Relaxed structures from a DFT study of interstitial C near the interface of nitrided SiO2 on the polar faces of 4H-SiC

They can include metastable forms and reference structures, such as a clean host or a free molecule. Learned potentials proposed many of the starting structures, and made any amorphous part.

A periodic cell (C84H3N13O62Si122, charge +1, net moment 1 μB), relaxed in r2SCAN:
284
Lattice="11.0972 0 0 -0.4268 11.089 0 -0.4669 -0.38 26.8402" pbc="T T T"
C 7.977 0.718 0.534
C 2.018 2.077 0.697
C 6.335 6.529 0.739
C 3.278 7.303 0.676
C 0.2 7.965 0.668
C 10.121 2.955 0.781
C 1.207 5.074 0.848
N 5.396 9.584 0.849
N 4.997 1.396 0.909
N 8.362 8.802 0.868
N 2.44 10.269 0.925
N 10.533 10.989 0.881
N 7.087 3.623 0.959
N 4.186 4.3 0.959
N 9.242 5.839 0.991
Si 7.094 10.025 1.232
Si 1.567 0.345 1.336
Si 9.72 1.153 1.291
Si 6.673 1.919 1.334
Si 3.749 2.605 1.342
Si 5.02 7.868 1.253
Si 1.985 8.569 1.307
Si 10.034 9.305 1.269
Si 4.13 10.777 1.338
Si 0.755 3.349 1.405
Si 8.769 4.151 1.412
Si 5.835 4.792 1.417
Si 2.937 5.53 1.405
Si -0.168 6.266 1.444
Si 8.041 7.091 1.383
C 1.567 0.403 3.227
C 9.674 1.153 3.2
C 6.7 1.874 3.231
C 3.704 2.608 3.245
C 4.987 7.789 3.176
C 1.98 8.517 3.207
C 10.109 9.256 3.185
C 7.118 10.047 3.167
C 4.133 10.753 3.229
C 0.736 3.353 3.277
C 8.823 4.105 3.286
C 5.849 4.843 3.288
C 2.874 5.579 3.276
C -0.13 6.303 3.298
C 7.973 7.072 3.263
Si 6.695 8.316 3.831
Si 3.703 9.025 3.828
Si 0.702 9.766 3.83
Si 8.825 10.506 3.823
Si 6.266 0.157 3.857
Si 3.277 0.887 3.87
Si 0.288 1.627 3.865
Si 8.397 2.371 3.873
Si 5.417 3.106 3.882
Si 2.444 3.844 3.89
Si 10.538 4.579 3.905
Si 7.549 5.344 3.904
Si 4.577 6.078 3.877
Si 1.58 6.802 3.875
Si 9.682 7.556 3.883
C 6.697 8.301 5.744
C 3.701 9.021 5.74
C 0.694 9.777 5.719
C 8.819 10.502 5.737
C 6.264 0.154 5.767
C 3.279 0.89 5.774
C 0.286 1.635 5.765
C 8.4 2.369 5.773
C 5.422 3.109 5.779
C 2.437 3.848 5.781
C 10.539 4.588 5.792
C 7.549 5.34 5.793
C 4.575 6.077 5.771
C 1.576 6.809 5.768
C 9.683 7.554 5.779
Si 1.967 8.559 6.324
Si 1.563 0.397 6.369
Si 9.677 1.131 6.376
Si 6.697 1.875 6.4
Si 3.719 2.616 6.396
Si 0.726 3.359 6.397
Si 8.825 4.1 6.394
Si 5.844 4.838 6.406
Si 2.866 5.576 6.371
Si -0.133 6.32 6.392
Si 7.975 7.065 6.397
Si 5.001 7.803 6.361
Si 10.099 9.283 6.379
Si 7.116 10.017 6.386
Si 4.131 10.743 6.388
C 1.935 8.587 8.191
C 1.563 0.398 8.259
C 9.678 1.125 8.265
C 6.696 1.873 8.299
C 3.724 2.623 8.286
C 0.735 3.368 8.292
C 8.823 4.102 8.276
C 5.843 4.832 8.312
C 2.877 5.595 8.269
C -0.131 6.323 8.286
C 7.979 7.058 8.301
C 5.004 7.793 8.264
C 10.095 9.286 8.283
C 7.111 10.007 8.293
C 4.129 10.735 8.302
Si 3.24 7.384 8.683
Si -0.133 -0.085 8.916
Si 7.976 0.639 8.922
Si 4.989 1.374 8.928
Si 2.023 2.102 8.877
Si 10.092 2.856 8.862
Si 7.129 3.598 8.93
Si 4.139 4.346 8.943
Si 1.178 5.124 8.902
Si 9.27 5.814 8.925
Si 6.278 6.552 8.929
Si 0.261 8.05 8.908
Si 8.397 8.787 8.924
Si 5.409 9.496 8.937
Si 2.404 10.268 8.907
C 2.963 7.595 10.469
C 2.039 2.082 10.747
C 10.092 2.84 10.72
C -0.126 -0.086 10.832
C 7.981 0.628 10.827
C 4.996 1.33 10.83
C 7.15 3.579 10.833
C 1.206 5.118 10.79
C 9.309 5.788 10.835
C 6.374 6.5 10.838
C 0.188 8.04 10.84
C 8.391 8.783 10.828
C 2.391 10.273 10.843
C 4.176 4.273 10.872
C 5.406 9.44 10.862
Si 0.728 3.336 11.176
C 3.664 6.881 11.318
Si 9.698 1.149 11.434
Si 6.699 1.859 11.445
Si 8.874 4.059 11.444
Si 8.057 7.036 11.446
Si 1.561 0.426 11.502
Si 3.712 2.544 11.474
Si 5.895 4.793 11.498
Si -0.105 6.278 11.505
Si 1.796 8.629 11.484
Si 10.065 9.306 11.477
Si 7.117 10.003 11.463
Si 4.13 10.696 11.466
Si 5.254 7.723 11.64
Si 2.841 5.291 11.708
C 0.748 3.316 12.908
C 9.719 1.164 13.333
C 6.683 1.872 13.314
C 8.021 7.052 13.317
C 1.979 8.458 13.345
C 3.691 2.579 13.389
C 8.906 4.041 13.365
C 5.914 4.818 13.414
C 10.111 9.309 13.39
C 7.118 10.005 13.355
C 4.138 10.694 13.353
C 1.589 0.404 13.495
C -0.115 6.24 13.46
C 5.035 7.72 13.527
C 2.829 5.414 13.589
Si 0.34 1.813 13.914
Si 8.402 2.35 13.935
Si -0.376 4.362 13.927
Si 7.678 5.322 13.944
Si 3.697 8.974 13.935
Si 6.257 0.151 13.96
Si 3.336 0.861 14.021
Si 5.425 3.108 14.013
Si 2.2 3.662 13.997
Si 9.694 7.576 13.977
Si 8.808 10.555 13.959
Si 4.587 5.939 14.137
Si 1.569 6.707 14.123
Si 6.764 8.275 14.054
Si 0.714 9.736 14.081
C 0.694 3.234 15.238
H 6.825 8.289 15.53
O 3.467 8.942 15.548
O 3.638 0.942 15.644
O 8.384 2.186 15.572
O 7.963 5.448 15.556
O 8.559 10.741 15.591
N 6.3 0.397 15.701
N 9.514 7.772 15.682
N 5.374 3.088 15.771
O 4.617 5.689 15.767
N 0.733 9.428 15.82
N 1.639 6.806 15.887
Si 7.922 0.75 16.212
Si 5.053 1.446 16.317
H 0.652 3.189 16.325
Si 2.128 8.449 16.321
Si 8.997 6.316 16.454
O 10.373 5.445 16.71
Si -0.625 8.78 16.716
Si 5.047 4.475 16.783
Si 0.619 6.261 17.205
O 0.037 7.694 17.737
O 7.913 0.869 17.787
O 6.17 5.128 17.76
O 8.234 6.771 17.771
O 2.596 8.455 17.838
O 9.753 9.697 17.832
O 4.899 1.502 17.928
O 3.929 3.923 17.854
O 1.175 5.661 18.62
Si 6.891 6.34 18.555
O 5.958 7.659 18.694
O 0.294 0.643 18.823
Si 3.999 2.582 18.78
O 2.513 1.995 18.988
Si 10.015 10.472 19.227
Si 7.623 0.383 19.296
O 6.037 10.33 19.325
Si 2.478 8.864 19.387
O 2.092 10.433 19.41
Si 1.721 0.744 19.592
Si 5.546 8.826 19.749
O 9.01 -0.237 19.8
O 7.452 5.825 19.966
Si 0.695 6.376 20.043
O 3.958 8.768 20.008
O 7.413 1.736 20.148
O 10.155 6.217 20.124
O 1.439 7.838 20.103
O 4.641 2.808 20.23
O -0.373 9.801 20.558
Si 8.824 5.521 20.772
O 8.938 3.892 20.868
O 6.242 8.438 21.146
O 1.393 0.87 21.186
Si 7.929 2.71 21.351
O 1.208 5.643 21.394
Si 5.139 2.618 21.754
Si 0.203 10.663 21.835
O 6.56 3.385 21.919
O 5.441 1.071 22.151
O 8.596 6.136 22.238
O 7.576 10.438 22.156
O 8.669 1.836 22.5
Si 6.602 9.207 22.505
O 10.515 0.012 22.783
O 3.99 3.125 22.754
O 1.265 9.897 22.791
Si 8.965 0.323 23.002
Si 1.302 5.786 22.998
O 5.298 9.802 23.246
O 2.358 6.93 23.43
Si 5.273 0.234 23.527
Si 7.734 6.619 23.494
O 7.347 8.174 23.454
O 1.835 4.38 23.559
O 6.397 5.718 23.653
O -0.092 6.14 23.724
O 3.711 0.23 23.858
Si 3.19 3.667 24.038
Si 2.032 10.36 24.15
O 8.613 0.011 24.57
O 4.593 7.327 24.7
O 6.129 0.868 24.771
O 4.205 4.686 24.78
Si 5.3 5.869 24.818
O 8.633 6.544 24.816
Si 2.994 7.532 24.778
O 2.572 9.065 24.931
O 1.498 0.137 25.113
O 2.653 2.535 25.064
Si 10.126 6.061 25.08
O -0.061 2.166 25.19
O 8.261 2.376 25.332
O 9.981 4.478 25.445
Si 7.591 0.875 25.499
Si 1.417 1.661 25.66
Si 9.727 2.92 25.798
O 2.518 6.705 26.103
O -0.286 7.156 26.103
O 6.139 5.867 26.195
H 0.785 4.698 26.598

A periodic cell (C84H3N13O62Si122, charge +1, net moment 1 μB), relaxed in r2SCAN:
284
Lattice="11.0972 0 0 -0.4268 11.089 0 -0.4669 -0.38 26.8402" pbc="T T T"
C 8 0.703 0.537
C 2.039 2.059 0.703
C 6.363 6.509 0.728
C 3.301 7.286 0.669
C 0.221 7.949 0.67
C 10.143 2.939 0.786
C 1.231 5.056 0.847
N 5.425 9.568 0.843
N 5.024 1.385 0.897
N 8.392 8.787 0.878
N 2.465 10.252 0.925
N 10.557 10.971 0.89
N 7.114 3.607 0.963
N 4.213 4.282 0.954
N 9.264 5.82 0.991
Si 5.052 7.847 1.232
Si 7.121 10.011 1.236
Si 1.59 0.327 1.341
Si 9.741 1.137 1.295
Si 6.698 1.904 1.335
Si 3.774 2.588 1.337
Si 2.009 8.552 1.303
Si 10.061 9.29 1.28
Si 4.16 10.767 1.322
Si 0.776 3.331 1.41
Si 8.793 4.133 1.417
Si 5.861 4.775 1.417
Si 2.964 5.509 1.396
Si -0.146 6.247 1.439
Si 8.067 7.074 1.384
C 1.591 0.38 3.237
C 9.697 1.133 3.206
C 6.726 1.858 3.232
C 3.73 2.588 3.241
C 5.028 7.761 3.152
C 2.017 8.496 3.213
C 10.142 9.239 3.203
C 7.146 10.029 3.175
C 4.165 10.747 3.207
C 0.757 3.334 3.283
C 8.847 4.088 3.291
C 5.874 4.825 3.289
C 2.904 5.552 3.267
C -0.108 6.284 3.293
C 8.003 7.054 3.265
Si 1.606 6.762 3.848
Si 6.725 8.295 3.835
Si 3.769 9.014 3.776
Si 0.735 9.746 3.847
Si 8.853 10.488 3.838
Si 6.294 0.143 3.859
Si 3.303 0.868 3.865
Si 0.31 1.607 3.872
Si 8.421 2.354 3.879
Si 5.441 3.087 3.884
Si 2.468 3.818 3.891
Si 10.561 4.563 3.912
Si 7.573 5.327 3.908
Si 4.602 6.059 3.876
Si 9.71 7.538 3.89
C 1.607 6.751 5.742
C 3.811 9.018 5.658
C 6.289 0.141 5.772
C 3.301 0.868 5.769
C 0.305 1.61 5.77
C 8.422 2.354 5.779
C 5.442 3.09 5.78
C 2.458 3.815 5.779
C 10.562 4.582 5.802
C 7.571 5.325 5.796
C 4.595 6.057 5.777
C 9.71 7.538 5.787
C 6.728 8.277 5.752
C 0.763 9.729 5.774
C 8.855 10.477 5.756
Si 2.12 8.491 6.136
Si 1.593 0.387 6.388
Si 9.695 1.112 6.391
Si 6.717 1.861 6.406
Si 3.739 2.59 6.398
Si 0.74 3.342 6.401
Si 8.844 4.086 6.4
Si 5.867 4.817 6.41
Si 2.897 5.529 6.389
Si -0.111 6.32 6.409
Si 8 7.047 6.409
Si 5.037 7.774 6.378
Si 10.134 9.251 6.414
Si 7.137 9.998 6.396
Si 4.152 10.73 6.383
C 2.388 8.17 7.921
C 1.53 0.474 8.273
C 9.669 1.117 8.277
C 6.699 1.859 8.302
C 3.735 2.574 8.285
C 0.716 3.378 8.288
C 8.827 4.092 8.278
C 5.857 4.809 8.306
C 2.898 5.45 8.282
C -0.12 6.343 8.308
C 8 7.044 8.312
C 5.052 7.755 8.289
C 10.055 9.289 8.322
C 7.087 10.001 8.298
C 4.098 10.711 8.303
C 1.616 8.868 8.724
Si 7.97 0.632 8.939
Si 4.999 1.358 8.939
Si 2.01 2.151 8.894
Si 10.083 2.847 8.875
Si 7.133 3.586 8.94
Si 1.16 5.107 8.913
Si 9.267 5.795 8.945
Si 6.311 6.524 8.946
Si -0.149 -0.075 8.953
Si 4.169 4.266 8.953
Si 3.445 7.071 8.95
Si 8.355 8.787 8.952
Si 5.389 9.488 8.956
Si 0.058 8.015 9.133
Si 2.383 10.494 9.052
C 10.072 2.84 10.727
C 7.97 0.635 10.839
C 4.979 1.366 10.839
C 2.026 2.088 10.76
C 7.126 3.595 10.836
C 1.145 5.118 10.774
C 6.263 6.543 10.842
C 3.26 7.264 10.83
C 8.381 8.787 10.849
C -0.127 -0.093 10.863
C 4.139 4.323 10.862
C 9.252 5.797 10.85
C 5.386 9.487 10.855
C 2.405 10.279 10.925
C 0.191 8.003 10.983
Si 0.711 3.345 11.18
Si 9.687 1.151 11.459
Si 6.686 1.875 11.457
Si 3.691 2.602 11.481
Si 8.847 4.061 11.459
Si 5.855 4.82 11.494
Si 2.829 5.533 11.507
Si 7.972 7.05 11.459
Si 4.971 7.753 11.5
Si 1.951 8.501 11.483
Si 10.065 9.301 11.543
Si 7.092 10.007 11.476
Si 4.136 10.74 11.502
Si 1.556 0.427 11.552
Si -0.158 6.254 11.561
C 0.711 3.333 12.904
C 6.665 1.888 13.325
C 7.981 7.063 13.32
C 9.704 1.177 13.357
C 3.672 2.613 13.387
C 8.883 4.053 13.377
C 5.89 4.835 13.405
C 2.811 5.506 13.439
C 4.948 7.724 13.416
C 1.953 8.487 13.371
C 10.083 9.328 13.433
C 7.088 10.015 13.362
C 4.123 10.719 13.38
C 1.57 0.427 13.525
C -0.151 6.244 13.492
Si 0.335 1.845 13.934
Si 2.196 3.738 13.913
Si -0.395 4.381 13.947
Si 7.646 5.335 13.948
Si 3.666 8.985 13.942
Si 6.239 0.167 13.978
Si 3.317 0.895 14.036
Si 8.384 2.365 13.95
Si 5.406 3.133 14.01
Si 9.655 7.589 13.994
Si 6.677 8.267 13.988
Si 8.778 10.565 13.984
Si 4.537 5.966 14.071
Si 1.554 6.735 14.105
Si 0.702 9.747 14.096
C 0.72 3.299 15.228
H 6.676 8.254 15.468
O 8.367 2.204 15.588
O 7.941 5.46 15.559
O 3.476 8.942 15.563
O 8.527 10.752 15.613
N 6.283 0.422 15.716
O 3.62 0.979 15.657
O 4.54 5.69 15.709
N 9.485 7.786 15.699
N 5.358 3.114 15.767
N 0.731 9.427 15.836
N 1.63 6.799 15.877
Si 7.902 0.77 16.229
Si 5.04 1.477 16.321
H 0.71 3.27 16.316
Si 2.13 8.439 16.32
Si 8.976 6.325 16.46
O 10.352 5.45 16.71
Si -0.63 8.782 16.724
Si 4.999 4.508 16.753
Si 0.607 6.257 17.195
O 6.117 5.18 17.725
O 0.029 7.688 17.739
O 7.9 0.885 17.803
O 3.901 3.944 17.846
O 8.218 6.775 17.782
O 2.598 8.425 17.841
O 9.756 9.702 17.844
O 4.897 1.532 17.934
Si 6.866 6.35 18.55
O 1.164 5.655 18.612
O 5.948 7.677 18.709
O 0.28 0.66 18.842
Si 3.989 2.607 18.777
O 2.511 2.002 18.993
Si 10.009 10.48 19.236
Si 7.614 0.389 19.308
O 6.024 10.342 19.347
Si 2.468 8.859 19.38
O 2.072 10.427 19.379
Si 1.721 0.746 19.587
O 9.001 -0.236 19.808
Si 5.532 8.838 19.764
O 7.43 5.801 19.952
Si 0.685 6.373 20.032
O 3.943 8.781 20.02
O 10.145 6.211 20.114
O 1.429 7.836 20.103
O 7.407 1.739 20.166
O 4.637 2.832 20.23
O -0.377 9.806 20.566
Si 8.809 5.521 20.759
O 8.933 3.895 20.883
O 1.418 0.861 21.188
O 6.231 8.441 21.16
Si 7.925 2.713 21.365
O 1.201 5.641 21.386
Si 5.136 2.62 21.75
Si 0.213 10.664 21.837
O 6.555 3.384 21.934
O 5.435 1.071 22.151
O 8.587 6.157 22.218
O 7.589 10.431 22.166
O 8.667 1.836 22.512
Si 6.606 9.206 22.516
O 10.53 0.026 22.786
O 3.985 3.118 22.754
O 1.27 9.891 22.796
Si 8.977 0.323 23.005
Si 1.306 5.78 22.988
O 5.307 9.807 23.26
O 2.372 6.915 23.425
Si 5.28 0.238 23.53
Si 7.736 6.618 23.488
O 7.344 8.172 23.471
O 1.833 4.374 23.557
O 6.4 5.713 23.645
O -0.085 6.14 23.72
O 3.72 0.227 23.872
Si 3.189 3.662 24.037
Si 2.043 10.35 24.151
O 8.63 0.007 24.575
O 4.603 7.314 24.721
O 6.142 0.872 24.772
O 4.207 4.679 24.779
Si 5.31 5.854 24.817
O 8.64 6.523 24.807
Si 3.003 7.518 24.776
O 2.583 9.052 24.928
O 1.51 0.121 25.123
O 2.656 2.532 25.068
Si 10.135 6.05 25.075
O -0.048 2.15 25.195
O 8.274 2.372 25.343
O 10.003 4.467 25.448
Si 7.605 0.869 25.499
Si 1.43 1.647 25.663
Si 9.743 2.91 25.801
O 2.516 6.694 26.101
O -0.282 7.146 26.105
O 6.164 5.834 26.188
H 0.805 4.678 26.597

A periodic cell (C84H3N13O62Si122, net moment 2 μB), relaxed in r2SCAN:
284
Lattice="11.0972 0 0 -0.4268 11.089 0 -0.4669 -0.38 26.8402" pbc="T T T"
C 7.966 0.696 0.536
C 2.011 2.059 0.693
C 6.318 6.507 0.744
C 3.267 7.281 0.675
C 0.186 7.942 0.659
C 10.112 2.935 0.783
C 1.196 5.05 0.84
N 4.986 1.369 0.913
N 4.179 4.271 0.95
N 8.343 8.777 0.86
N 5.382 9.559 0.853
N 2.43 10.245 0.92
N 10.522 10.967 0.872
N 7.074 3.598 0.96
N 9.219 5.815 0.98
Si 7.079 10 1.239
Si 1.558 0.326 1.329
Si 9.711 1.131 1.295
Si 6.661 1.894 1.343
Si 3.74 2.581 1.349
Si 5.006 7.846 1.268
Si 1.974 8.545 1.307
Si 10.016 9.282 1.26
Si 4.117 10.751 1.348
Si 0.747 3.326 1.411
Si 8.754 4.128 1.415
Si 5.823 4.767 1.424
Si 2.931 5.502 1.397
Si -0.188 6.24 1.431
Si 8.023 7.069 1.388
C 1.561 0.387 3.211
C 9.667 1.129 3.2
C 6.69 1.848 3.235
C 3.696 2.584 3.25
C 4.973 7.766 3.187
C 1.965 8.489 3.205
C 10.088 9.232 3.166
C 7.103 10.022 3.171
C 4.12 10.726 3.237
C 0.73 3.329 3.28
C 8.809 4.079 3.284
C 5.837 4.821 3.292
C 2.873 5.547 3.258
C -0.154 6.272 3.276
C 7.958 7.05 3.266
Si 1.562 6.748 3.837
Si 3.692 9 3.846
Si 0.674 9.755 3.8
Si 8.81 10.483 3.826
Si 6.253 0.133 3.871
Si 3.266 0.863 3.878
Si 0.285 1.6 3.874
Si 8.388 2.344 3.879
Si 5.409 3.083 3.893
Si 2.439 3.824 3.904
Si 10.525 4.549 3.902
Si 7.538 5.321 3.912
Si 4.564 6.057 3.893
Si 9.67 7.532 3.88
Si 6.679 8.292 3.852
C 1.549 6.727 5.697
C 0.654 9.771 5.663
C 8.802 10.482 5.735
C 6.249 0.131 5.775
C 3.272 0.87 5.779
C 0.293 1.6 5.775
C 8.397 2.34 5.774
C 5.42 3.088 5.785
C 2.439 3.835 5.796
C 10.526 4.548 5.782
C 7.543 5.318 5.796
C 4.566 6.059 5.787
C 9.672 7.531 5.774
C 6.673 8.279 5.766
C 3.67 8.993 5.773
Si 1.896 8.487 6.175
Si 1.573 0.351 6.388
Si 9.68 1.104 6.387
Si 6.695 1.853 6.411
Si 3.716 2.598 6.409
Si 0.727 3.331 6.402
Si 8.816 4.07 6.399
Si 5.84 4.819 6.42
Si 2.862 5.575 6.407
Si -0.153 6.277 6.383
Si 7.965 7.044 6.411
Si 4.974 7.774 6.425
Si 10.078 9.264 6.381
Si 7.103 9.998 6.401
Si 4.115 10.729 6.419
C 1.502 8.392 7.904
C 1.603 0.338 8.291
C 9.7 1.102 8.272
C 6.726 1.875 8.304
C 3.734 2.608 8.294
C 0.742 3.341 8.288
C 8.815 4.066 8.275
C 5.851 4.817 8.316
C 2.884 5.596 8.306
C -0.189 6.233 8.271
C 8 7.033 8.309
C 5.082 7.761 8.32
C 10.018 9.285 8.287
C 7.103 10.008 8.301
C 4.194 10.793 8.319
C 2.499 8.646 8.815
Si -0.113 -0.117 8.942
Si 7.995 0.632 8.936
Si 5.036 1.404 8.947
Si 2.032 2.082 8.892
Si 10.099 2.836 8.868
Si 7.136 3.588 8.94
Si 1.169 5.107 8.902
Si 9.247 5.764 8.932
Si 0.078 7.964 8.907
Si 8.362 8.782 8.94
Si 4.145 4.326 8.954
Si 6.322 6.532 8.951
Si 5.424 9.507 8.963
Si 3.487 7.199 9.109
Si 2.548 10.404 9.104
C 10.101 2.841 10.722
C 8.002 0.637 10.839
C 2.054 2.081 10.76
C 7.155 3.601 10.839
C 1.187 5.116 10.768
C 9.287 5.8 10.838
C 0.289 8.024 10.819
C 8.42 8.783 10.839
C -0.091 -0.091 10.853
C 5.019 1.381 10.85
C 4.163 4.323 10.87
C 6.305 6.542 10.855
C 5.419 9.487 10.874
C 3.355 7.22 10.982
C 2.456 10.312 10.981
Si 0.745 3.346 11.169
Si 9.723 1.149 11.446
Si 8.881 4.068 11.45
Si 6.722 1.881 11.46
Si 3.72 2.601 11.48
Si 5.882 4.822 11.494
Si 2.869 5.517 11.549
Si -0.103 6.284 11.489
Si 8.012 7.049 11.452
Si 2.019 8.506 11.453
Si 10.133 9.286 11.478
Si 7.132 10.004 11.473
Si 4.177 10.754 11.524
Si 1.594 0.429 11.561
Si 5.036 7.747 11.558
C 0.751 3.333 12.897
C 9.741 1.179 13.347
C 6.704 1.89 13.332
C 8.018 7.064 13.318
C 3.703 2.612 13.395
C 8.917 4.058 13.371
C 5.918 4.836 13.41
C -0.11 6.263 13.447
C 1.984 8.492 13.368
C 10.131 9.316 13.391
C 7.132 10.016 13.364
C 4.168 10.723 13.403
C 1.598 0.433 13.54
C 2.841 5.493 13.473
C 5.005 7.732 13.47
Si 0.365 1.85 13.932
Si 8.425 2.367 13.944
Si 2.224 3.735 13.926
Si -0.359 4.394 13.915
Si 7.677 5.337 13.939
Si 6.283 0.167 13.982
Si 3.35 0.894 14.044
Si 5.439 3.131 14.01
Si 9.697 7.589 13.968
Si 6.732 8.274 14.012
Si 3.7 8.989 13.95
Si 8.827 10.562 13.958
Si 4.572 5.968 14.087
Si 1.584 6.742 14.094
Si 0.735 9.747 14.084
C 0.737 3.311 15.221
H 6.771 8.276 15.492
O 8.417 2.203 15.585
O 7.959 5.459 15.556
O 3.491 8.95 15.572
O 8.585 10.75 15.597
N 6.333 0.42 15.724
O 3.66 0.978 15.669
O 4.574 5.69 15.727
N 9.52 7.782 15.68
N 5.397 3.109 15.772
N 0.745 9.435 15.835
N 1.641 6.805 15.876
Si 7.957 0.766 16.217
Si 5.084 1.472 16.322
H 0.714 3.288 16.31
Si 2.14 8.445 16.312
Si 8.997 6.329 16.445
O 10.367 5.452 16.714
Si -0.613 8.784 16.713
Si 5.029 4.498 16.753
Si 0.621 6.264 17.188
O 6.143 5.165 17.736
O 0.039 7.692 17.74
O 7.955 0.88 17.797
O 3.923 3.936 17.843
O 8.236 6.783 17.767
O 2.602 8.428 17.839
O 9.758 9.693 17.839
O 4.932 1.528 17.939
Si 6.886 6.354 18.534
O 1.171 5.66 18.611
O 5.963 7.678 18.689
O 0.294 0.649 18.83
Si 4.008 2.599 18.77
O 2.529 1.991 18.985
Si 10.018 10.473 19.226
Si 7.637 0.391 19.294
O 6.044 10.344 19.327
Si 2.48 8.857 19.376
O 2.088 10.425 19.394
Si 1.731 0.742 19.583
Si 5.549 8.84 19.742
O 9.017 -0.236 19.815
O 7.443 5.817 19.945
Si 0.692 6.378 20.027
O 3.961 8.781 20.008
O 10.149 6.221 20.12
O 1.445 7.835 20.107
O 7.418 1.739 20.154
O 4.639 2.832 20.229
O -0.368 9.799 20.558
Si 8.813 5.528 20.758
O 8.934 3.9 20.878
O 6.246 8.443 21.139
O 1.409 0.864 21.181
Si 7.929 2.713 21.356
O 1.199 5.638 21.382
Si 5.135 2.621 21.748
Si 0.207 10.663 21.829
O 6.557 3.382 21.927
O 5.432 1.071 22.143
O 8.573 6.154 22.219
O 7.577 10.437 22.166
O 8.669 1.837 22.506
Si 6.598 9.206 22.502
O 10.519 0.019 22.776
O 3.985 3.119 22.753
O 1.262 9.892 22.789
Si 8.969 0.324 23.006
Si 1.289 5.777 22.984
O 5.288 9.8 23.232
O 2.336 6.924 23.428
Si 5.268 0.232 23.518
O 1.826 4.372 23.545
Si 7.719 6.616 23.488
O 7.328 8.17 23.461
O 6.387 5.709 23.651
O -0.11 6.118 23.709
O 3.708 0.227 23.856
Si 3.179 3.66 24.032
Si 2.029 10.354 24.148
O 8.618 0.006 24.573
O 4.581 7.318 24.68
O 6.129 0.856 24.762
O 4.192 4.679 24.775
Si 5.287 5.862 24.816
O 8.624 6.53 24.804
Si 2.983 7.523 24.774
O 2.569 9.058 24.925
O 1.493 0.128 25.108
O 2.638 2.529 25.055
Si 10.115 6.042 25.07
O -0.071 2.152 25.188
O 8.249 2.364 25.337
O 9.968 4.46 25.438
Si 7.586 0.859 25.504
Si 1.409 1.651 25.66
Si 9.717 2.904 25.803
O 2.515 6.693 26.097
O -0.293 7.136 26.09
O 6.119 5.862 26.195
H 0.775 4.666 26.59
